## Ge₄SOTe₂ [Fmm2, no. 42]
MS-B86bl results
remark: doubtful: it includes the strain energy of another functional's geometry
formation energy: -0.2 eV/atom

## ScBiRu₂O₆ [C2/m, no. 12]
RPA@r2SCAN results
formation energy: -1.3 eV/atom

## Mo₂CrMn₃ [R3̄m, no. 166]
PET-OMat-S (machine-learned potential) results
formation energy: -0.1 eV/atom

## HHgOF [Pmn21]
DFT (LDA) results
remark: doubtful: it includes the strain energy of another functional's geometry
formation energy: -1.3 eV/atom

## YScInN₃ [Imm2, no. 44]
DFT (PBEsol) results
formation energy: -1.2 eV/atom

## HfZrTaSe₆ [R3, no. 146]
DFT (LDA) results
formation energy: -1.2 eV/atom

## FeCo₄Pt₆Zn [Pmm2, no. 25]
hybrid DFT (HSE06) results
remark: doubtful: the cell isn't fully relaxed
formation energy: -0.6 eV/atom

## ordered Hf₀.₅Zr₀.₅PtPd₂ [P4/mmm, no. 123]
SCAN results
remark: doubtful: it includes the strain energy of another functional's geometry
formation energy: -1.0 eV/atom

## MnCu4S5 [I-4]
DFT (PBEsol) results
formation energy: -0.3 eV/atom

## c-BN
DFT (LDA) results
formation energy: -1.6 eV/atom
measured: formation enthalpy = -1.383 eV/atom (cubic (c-BN), 298 K, fluorine combustion calorimetry)

## ordered Sc₃Zr₀.₅Ti₀.₅O [Cm, no. 8]
hybrid DFT (HSE06) results
formation energy: -1.2 eV/atom

## NbPtSe₂Te₂ [P3̄m1, no. 164]
r2SCAN+rVV10 results
formation energy: -0.5 eV/atom

## ordered Sc₄CNSe₁.₅S₀.₅ [C2/m, no. 12]
PET-OMAD-S (machine-learned potential) results
formation energy: -1.6 eV/atom

## Sr₄CaZn [P4/mmm, no. 123]
r2SCAN+D3(BJ) results
formation energy: 0.0 eV/atom

## Ca₂ZrSnO₆ [Pm, no. 6]
DFT (PBEsol) results
formation energy: -2.8 eV/atom

## Ca₂Pt₄AgSb₃ [P4̄m2, no. 115]
DFT (PBEsol) results
formation energy: -0.6 eV/atom

## HfZr₂N [Immm, no. 71]
DFT (r2SCAN) results
formation energy: -1.1 eV/atom

## Ba₆Bi₃N₂ [I4/mmm, no. 139]
r2SCAN+rVV10 results
formation energy: -0.8 eV/atom

## ordered CdS₀.₂₅Se₀.₇₅ [Pmm2, no. 25]
PET-OMat-S+D3(BJ) (machine-learned potential) results
formation energy: -0.6 eV/atom

## TaW₃S₇Te [P3m1, no. 156]
DFT (LDA) results
remark: doubtful: it includes the strain energy of another functional's geometry
formation energy: -0.9 eV/atom

## Ag9Li [Pmmm]
DFT (r2SCAN) results
formation energy: 0.0 eV/atom

## Mn₂Pt₃Au₃ [Pmmm, no. 47]
DFT (r2SCAN) results
formation energy: -0.4 eV/atom

## AgZn2GaO4 [Ama2]
r2SCAN+rVV10 results
remark: doubtful: it includes the strain energy of another functional's geometry
formation energy: -1.5 eV/atom

## B₄NP₂As [Pm, no. 6]
GAM results
formation energy: 0.0 eV/atom